First-principles data

| Formula | Symmetry | Theory | Result | measured |
|---|---|---|---|---|
| Sc2TaCu2P4 | P-3m1 | r2SCAN | ρ 5.86 g/cc; cohesion energy 5.11 eV per atom; density of states at the Fermi energy 0.30 per eV per atom | - |
| LiTi4MnBi2 | I4/mcm | r2SCAN | formation enthalpy -0.30 eV per atom | - |
| FeI3 (iron(III) iodide) | P-31m | r2SCAN+rVV10 | computed smallest direct band-gap energy E_g,dir 0.67 eV | - |
| Ce3Co11B4 | P6/mmm | PBE | net magnetization 0.23 μ_B/atom | saturation moment per atom 0.271 μB (20 K, neutron diffraction) |
| SrMnN | P4/nmm | r2SCAN | maximum local magnetic moment 3.27 Bohr magnetons; magnetization 0.00 T; spin polarization ratio at the Fermi energy (absolute value) 0.0 %; energy gain of the FM state over the most stable alternative spin configuration -595 meV per magnetic atom | - |
| CaYTi2O6 | P21 | r2SCAN+U | ρ 4.67 g/cc; signed distance to the hull of all other phases (positive above) -4 meV per atom | - |
| Pd3As5Br21 | P-1 | r2SCAN+rVV10 | formation enthalpy -0.44 eV per atom | - |
| rock-salt ScS | Fm-3m | r2SCAN | ρ 3.62 g/cc; cohesion energy 5.60 eV per atom; density of states at the Fermi energy 0.51 per eV per atom | density 3.66 g/cm³ (x-ray) |
| LiPt2Zn | I4/mmm | r2SCAN+rVV10 | formation enthalpy -0.60 eV per atom | - |
| WCrPt2 | Pmm2 | r2SCAN | incompressibility 246 GPa | - |
| Fe5N | I4/m | r2SCAN | formation enthalpy 0.01 eV per atom | - |
| KBaY(BO3)2 | R3m | r2SCAN | net magnetization 0.00 μ_B/atom | - |